crystal; symmetry; system; theory; remark; configuration-coordinate difference ΔQ between the q = -2 and q = -3 equilibrium geometries [amu^½ Å]; max. atomic displacement, -2/-3 [angstrom]
ZnGaInO4; P2/m; complex of Li substituting for Zn and an In vacancy, with its cations ordered, on the In site with 6 O neighbours at a mean 2.19 Å, net spin 2 μB at charge -2 and 1 μB at charge -3; HSE06; "one charge is never the lowest (negative U); the pair isn't bound at some charges"; 2.96; 0.18